DFT results

compound, system, functional, remark, result
ordinary Si-Si bond near the interface between SiO2 and Si(001) (model 3), "1.6 Å into the Si from interface 1, total charge 0, reaction: Si-Si + H2 → Si-H + H-Si", HSE, one path at one site in one model; the reactants have a lower arrangement; not checked against measurements, forward reaction barrier 1.71 eV; energy change of the reaction (products minus reactants) 0.02 eV
regular Si-O bond near the interface of SiO2 on Si0.75Ge0.25(001) strained to Si, "0.8 Å into the amorphous SiO2 from interface 1, total charge 0, reaction: Si-O + H2 → Si-H + H-O", HSE, one path at one site in one model; not checked against measurements, forward reaction barrier 3.00 eV; ETS − EFS 0.71 eV; energy change of the reaction (products minus reactants) 2.28 eV
an O vacancy near the interface of SiO2 on the polar faces of 4H-SiC, "0.4 Å into the amorphous SiO2 from interface 2, the C face, (000-1), of 4H-SiC against SiO2, total charge 0, reaction: Si-C + H2 → Si-H + H-C", HISS, one path at one site in one model; not checked against measurements, forward reaction barrier 0.96 eV; ETS − EFS 2.96 eV; energy change of the reaction (products minus reactants) -2.00 eV
non-defect O atom near the interface of a-InGaZnO4 with an a-SiO2 overlayer, "5.6 Å into the amorphous SiO2 from interface 1, total charge +1, reaction: O-H → H on another O, sought towards the channel's middle", r²SCAN, one path at one site in one model; not checked against measurements, forward reaction barrier 0.35 eV